Simulation summary

## SnTeS4 [P2/m], sheet, 1 layer
PBEsol+D3(BJ) results
electron affinity (EA): 5.15 eV

## RaAgPoF [P4/nmm], (100) surface, 4.7 Å film
PBEsol results
electron affinity (EA): 2.98 eV

## MnRhCl<sub>6</sub> [#5], two-dimensional structure, 2 layers
LDA results
electron affinity (EA): 6.26 eV

## Pd<sub>2</sub>GeO<sub>6</sub>, two-dimensional structure
HISS results
electron affinity (EA): 5.86 eV

## LiTlCl<sub>4</sub> [#12], two-dimensional structure, 3 layers
LDA results
electron affinity (EA): 5.84 eV

## ordered Mg<sub>0.5</sub>Cd<sub>0.5</sub>Se (010) [#8], 4.3 Å film
HISS+SOC results
electron affinity (EA): 3.29 eV

## Pb<sub>3</sub>SnSe<sub>4</sub>, film, in (110) orientation,, about 12 Å thick ({100} on the underlying cubic axes)
r2SCAN results
electron affinity (EA): 3.18 eV

## ZrBrCl [#11], two-dimensional structure, 2 layers
HSE06+D3 results
electron affinity (EA): 3.80 eV

## Re<sub>2</sub>SSe<sub>2</sub>Te [#2], two-dimensional structure, 1 layer
rev-vdW-DF2 results
electron affinity (EA): 3.88 eV

## RbTlCdSe2 [C2/m], (010) surface, 4.4 Å film
PBEsol+D3(BJ) results
electron affinity (EA): 1.67 eV

## AsP<sub>5</sub>, two-dimensional structure
r2SCAN results
remark: doubtful
electron affinity (EA): 4.14 eV

## In4NP3, (11-20) film, about 10 Å thick
HSE06 results
electron affinity (EA): 4.29 eV